[r²SCAN] NaGaCr2O8(11-2) slab (#12), O-terminated, with O beneath: surface energy per unit area = 0.34 J m-2
[HSE06] monoclinic HfO2 (P21/c), Zr on Hf's site next to a vacancy of O: transition level ε(-1/-2) measured from the VBM = 5.58 eV, transition level ε(-1/-2) measured down from the CBM = 0.11 eV
[HSE06] wurtzite gallium(III) nitride (#186), F–Be defect pair (FN–BeGa): pair binding energy (Be_Ga^{-1} + F_N^{+2} ⇌ (Be_Ga–F_N)^{+1}, isolated defects minus complex) = 1.79 eV, pair binding energy (Be_Ga^{-1} + F_N^{0} ⇌ (Be_Ga–F_N)^{-1}, isolated defects minus complex) = 1.01 eV
[r²SCAN with HSE06 band edges] Sr3Ga2P4 (C2/c), Ga vacancy, in the growth that favours it most: defect formation energy E^f for a mid-gap Fermi level = 1.81 eV
[r²SCAN] YAl7N8 (#8): energy above hull (E_hull) = 152 meV atom⁻¹, crystal binding energy relative to isolated atoms = 5.74 eV/atom, ρ_calc = 3.59 g/cm3
[r²SCAN] cubic dititanium carbide, C/Ti site exchange, charge: 0 (remark: ends as another defect, in which an exchanged atom lies far from the site that it was given): E_f (close antisite pair) = 11.06 eV
[RPA+ on r²SCAN's orbitals] GaAs, Fe migration by the interstitial mechanism, zinc-blende, charge +1, unpaired electrons: 3 (remark: The search reached its limit of time before it had tried every likely hop, so a lower path is likelier than usual): energy barrier for migration in three dimensions = 0.42 eV
[r²SCAN] dicobalt nitride (Co2N) (#58), (101) slab, Co-terminated, with N beneath: vacuum work function = 4.05 eV
[r²SCAN+rVV10 with HSE06 band edges] AgIn3P2Te2 (#115), O substituting for P (OP), at the chemical potential limit most favorable to the defect (remark: further charges may be stable): defect formation energy E^f for a mid-gap Fermi level = 2.54 eV
[r²SCAN+U] MgMnGa2O6(11-20) slab (#146), O-terminated, with O, O and MgMnGa2 beneath, from the bulk band edges: IP = 7.89 eV
[HSE06] Pb2ZrTiO6 (R3m), H on O's site, site 9b at 0.17 0.83 0.29: transition level ε(+1/0) measured from the VBM = 3.06 eV, transition level ε(+1/0) measured down from the CBM = 0.85 eV
[r²SCAN with HSE06 band edges] Ag2ZnSiSe4 (I-4), Si on Zn's site, in the growth that favours it most: formation energy in the +2 charge state with the Fermi level at the valence band maximum = -0.45 eV, formation energy in the +1 charge state with the Fermi level at the valence band maximum = 0.95 eV, formation energy in the 0 charge state with the Fermi level at the valence band maximum = 1.78 eV, formation energy in the -1 charge state with the Fermi level at the valence band maximum = 4.14 eV, formation energy in the -2 charge state with the Fermi level at the valence band maximum = 6.33 eV
[r²SCAN with HSE06 band edges] Zn3InGaO6 (#160), Li substituting for Zn (LiZn), Wyckoff site 3a, x = 0, y = 0, z = 0.12: 300 K emission peak width (FWHM) for capture of a CBM electron by the 0 charge state = 0.54 eV
[r²SCAN] GaZr2(PO4)3(11-20) slab (#167), terminated by 2 O, with half a plane of O, P, half a plane of O, 2 P, 2 O and 4 O beneath, from the bulk band edges: CBM depth below vacuum = 5.75 eV
[r²SCAN with HSE06 band edges] CaSnO3 (Pnma), Sb on Sn's site (remark: further charges may be stable): number of unpaired spins in charge state +1 = 0.00, number of unpaired spins in charge state 0 = 1
[HSE06] chalcopyrite GaAlAs2, interstitial As (As_i) (remark: further charges may be stable): transition level ε(+1/-1) measured from the VBM = 0.91 eV, transition level ε(+1/-1) measured down from the CBM = 1.17 eV